First-principles data

hydroxylated monoclinic HfO₂(-111) surface (2.3 terminal OH/nm², 2.3 bridging OH/nm²), Hf atom (bonded to 4 Cl, and to 2 O of the surface) of intact adsorbed HfCl4, at a coverage of 0.76/nm²; r2SCAN ΔSCF on r2SCAN+rVV10 geometries (remark: its lab check passed, but had no case like this; partly dissociated, with a bond stretched by over 18%; at best metastable, as a reacted form is lower; a bond of the surface opens; less sure for a transition metal in a compound); ΔEB(Hf 4f7/2) relative to the substrate line: 0.68 eV; Hf 4f7/2 BE shift from the substrate line (initial-state part only): 0.54 eV; final-state term of ΔEB(Hf 4f7/2) relative to the substrate peak: 0.14 eV